{"formula": "GaAlBAs3", "sg": "P3m1", "case": "+3% biaxial strain in the (0001) plane, other dimensions held", "xc": "PBEsol", "remark": "doubtful: the gap is so narrow that the bands may be crossed or inverted", "computed band gap [eV]": 0.09}
{"formula": "ZnO", "sg": "P3m1", "xc": "DD-RSH-CAM", "computed band gap [eV]": 3.86, "measured": "ZnO (hexagonal): band gap 3.2 eV (300 K, direct)"}